DFT results

| Formula | Space group | Method | Result |
|---|---|---|---|
| orthorhombic Cu₂NiTeO₆ | I2₁2₁2₁ | r²SCAN+U | free path beyond which half of the heat is carried at 300 K by the Boltzmann equation in r2SCAN+U 11.3 nm; share of the heat-carrying phonons' scattering that is by four-phonon collisions at 300 K by the Boltzmann equation in r2SCAN+U 20.7 %; rise in the lattice thermal conductivity in r2SCAN+U at 300 K with one isotope of each element 0.1 % |
| monoclinic Na₂FeF₅ | C2/c | r²SCAN+U | free path beyond which half of the heat is carried at 300 K by the Boltzmann equation in r2SCAN+U 7.9 nm; share of the heat-carrying phonons' scattering that is by four-phonon collisions at 300 K by the Boltzmann equation in r2SCAN+U 24.9 % |